{"formula": "diffusion of the Ni self-interstitial along the Σ7 (321)[-111] symmetric tilt grain boundary in CsCl-type NiAl", "xc": "GGA-PBEsol", "remark": "not checked against measurements", "migration energy along [-111] [eV]": 0.57}
{"formula": "amorphous In-Ga-Zn-O (In:Ga:Zn = 3:1:1)", "case": "O atom (bonded to 3 In; 3.92 Å from the defect) at an O vacancy (charge +2; the missing O was bonded to 3 In; nearest metals In at 2.6 Å, In at 2.6 Å, In at 2.7 Å, In at 3.1 Å and In at 3.5 Å)", "xc": "r²SCAN", "remark": "not checked against measurements; a learned potential made the glass; without the cell's charged background, about 0.2 eV higher per unit of positive charge; with the core hole its sign may differ", "initial-state contribution to the O 1s binding energy shift from the average over O atoms in the defect-free film [eV]": -0.17, "O 1s binding energy shift in the initial-state approximation, relative to the same atom without the defect [eV]": 0.25}
{"formula": "c-Si", "case": "monovacancy complexed with a substitutional sulfur impurity, overall spin moment 1 μB when the defect charge is +1, 0 μB when it is 0", "xc": "DD-r²SCAN", "remark": "the spin is unsure", "total mass-weighted distortion ΔQ (+1/0) [amu^½ Å]": 4.06, "largest single-atom relaxation between charge states +1 and 0 [Å]": 0.41}
{"formula": "gas-phase dissociative electron attachment e⁻ + MoO2EtCl → MoO2Cl⁻ + C2H5", "xc": "CCSD(T)//ωB97X-D3(BJ)", "remark": "not checked against measurements; some of this molecule's thresholds have a large triples correction; a ground state's spin is unsure", "0 K thermochemical limit for the reaction [eV]": 0.48}
{"formula": "amorphous In-Ga-Zn-O (In:Ga:Zn = 10:1:1)", "case": "O atom (bonded to 2 In and 1 Zn; 2.76 Å from the defect) at an O vacancy (charge 0; the missing O was bonded to 2 In and 1 Zn; nearest metals In at 1.7 Å, In at 1.9 Å, Zn at 2.1 Å, In at 3.4 Å and In at 3.5 Å)", "xc": "r²SCAN", "remark": "not checked against measurements; a learned potential made the glass; it may ionize in a larger cell; with the core hole its sign may differ", "initial-state contribution to the O 1s binding energy shift from the average over O atoms in the defect-free film [eV]": -0.36, "O 1s binding energy shift in the initial-state approximation, relative to the same atom without the defect [eV]": 0.33}
{"formula": "amorphous Si36F8O68 representing fluorosilicate glass (SiOF) with 7 at.% F", "case": "reaction Si-F + H2 → Si-H + HF of one molecule with one Si-F bond, cleavage of one typical 1.59 Å bond between the attacked Si (bonded to 1 F, 3 O) and F (bonded to 1 Si)", "xc": "rev-vdW-DF2 on r²SCAN+rVV10 geometries", "remark": "the same calculation in r2SCAN+rVV10 missed its lab check on reaction energies; the glass is a bond-switching model", "overall reaction energy from the separated molecule and glass to the reacted glass and gaseous by-product (negative if exothermic) [eV]": 1.35}
{"formula": "amorphous InGaZnO4", "case": "O atom (bonded to 2 Ga and 1 Zn; 3.68 Å from the defect) at an O vacancy (charge +2; the missing O was bonded to 1 Ga and 2 Zn; nearest metals Zn at 1.9 Å, Ga at 2.1 Å, Zn at 2.6 Å, Zn at 2.8 Å and Zn at 3.3 Å)", "xc": "r²SCAN", "remark": "such values missed their lab check; a learned potential made the glass", "C_Q(¹⁷O) [MHz]": 3.39, "η (EFG)": 0.61}
{"formula": "N vacancy close to the Al0.25Ga0.75N(0001)/Al2O3 interface", "case": "z = 1.5 Å into the Al0.25Ga0.75N from interface 1, Al0.25Ga0.75N Ga face (0001) against Al2O3, coordinated by 1 Al and 3 Ga", "xc": "HISS", "remark": "one site in one model; one charge is only metastable; the defect moves or rebonds away from this site; the same calculation in HSE06 missed its lab check", "+1/0 CTL relative to the Al0.25Ga0.75N VBM [eV]": 4.78}